First-principles data

Task: estimate the r2SCAN with spin–orbit coupling result for holes in Ag2HgGeTeSe3 [Cm] (remark: The undoped crystal's own electrons and holes change the coefficient by 10 μV/K or more up to 10¹⁹ per cm³ at 300 K, up to 10²⁰ at 600 K and up to 10²⁰ at 900 K, and the second set's often at heavier doping and lower temperature too. Those values, of which some even have their sign reversed, hang on the gap, and on giving electrons and holes the same relaxation time. r2SCAN usually makes a gap too narrow. HSE06 gives these bands a gap of 0.35 eV).
Answer: (PF/τ)_max (300 K) 11 ×10¹⁰ W/(m K² s), (PF/τ)_max (600 K) 28 ×10¹⁰ W/(m K² s) and (PF/τ)_max (900 K) 42 ×10¹⁰ W/(m K² s)

Task: estimate the r2SCAN with spin–orbit coupling result for electron carriers in Na2HPO4·H2O [P-1].
Answer: (PF/τ)_max (300 K) 3.0 ×10¹⁰ W/(m K² s), (PF/τ)_max (600 K) 8.3 ×10¹⁰ W/(m K² s) and (PF/τ)_max (900 K) 15 ×10¹⁰ W/(m K² s)

Task: estimate the r2SCAN with spin–orbit coupling result for p-type carriers in lithium yttrium molybdenum oxide (LiYMo2O8) [P-1] (remark: The holes are so heavy that they may hop rather than move in bands, which the calculation assumes).
Answer: (PF/τ)_max (300 K) 12 ×10¹⁰ W/(m K² s), (PF/τ)_max (600 K) 18 ×10¹⁰ W/(m K² s) and (PF/τ)_max (900 K) 20 ×10¹⁰ W/(m K² s)

Task: estimate the r2SCAN with spin–orbit coupling result for holes in double perovskite Ba2ScNbO6 [Fm-3m].
Answer: (PF/τ)_max (300 K) 36 ×10¹⁰ W/(m K² s), (PF/τ)_max (600 K) 65 ×10¹⁰ W/(m K² s) and (PF/τ)_max (900 K) 79 ×10¹⁰ W/(m K² s)

Task: estimate the r2SCAN with spin–orbit coupling result for electron carriers in Y-Nb-Pt-Sn compound YNbPt2Sn2 [Pmn21] (remark: The undoped crystal's own electrons and holes change the coefficient by 10 μV/K or more up to 10¹⁸ per cm³ at 600 K and up to 10¹⁹ at 900 K, and the second set's often at heavier doping and lower temperature too. Those values hang on the gap, and on giving electrons and holes the same relaxation time. HSE06 gives these bands a gap of 0.93 eV).
Answer: (PF/τ)_max (300 K) 7.9 ×10¹⁰ W/(m K² s), (PF/τ)_max (600 K) 20 ×10¹⁰ W/(m K² s) and (PF/τ)_max (900 K) 32 ×10¹⁰ W/(m K² s)

Task: estimate the r2SCAN with spin–orbit coupling result for holes in Na3As [P63/mmc] (remark: The undoped crystal's own electrons and holes change the coefficient by 10 μV/K or more up to 10¹⁸ per cm³ at 600 K and up to 10¹⁹ at 900 K, and the second set's often at heavier doping and lower temperature too. Those values, of which some even have their sign reversed, hang on the gap, and on giving electrons and holes the same relaxation time. r2SCAN usually makes a gap too narrow. HSE06 gives these bands a gap of 0.66 eV).
Answer: (PF/τ)_max (300 K) 12 ×10¹⁰ W/(m K² s), (PF/τ)_max (600 K) 33 ×10¹⁰ W/(m K² s) and (PF/τ)_max (900 K) 52 ×10¹⁰ W/(m K² s)

Task: estimate the r2SCAN with spin–orbit coupling result for p-type carriers in tin fluoride (SnF3) [Fm-3m].
Answer: (PF/τ)_max (300 K) 31 ×10¹⁰ W/(m K² s), (PF/τ)_max (600 K) 50 ×10¹⁰ W/(m K² s) and (PF/τ)_max (900 K) 63 ×10¹⁰ W/(m K² s)

Task: estimate the r2SCAN with spin–orbit coupling result for electron carriers in magnesium beryllium sulfide (MgBeS2) [I-42d].
Answer: peak τ-scaled power factor σS²/τ at 300 K under the constraint abs(S) ≥ 100 μV K⁻¹ 2.7 ×10¹⁰ W/(m K² s), peak τ-scaled power factor σS²/τ at 600 K under the constraint abs(S) ≥ 100 μV K⁻¹ 7.6 ×10¹⁰ W/(m K² s) and peak τ-scaled power factor σS²/τ at 900 K under the constraint abs(S) ≥ 100 μV K⁻¹ 22 ×10¹⁰ W/(m K² s)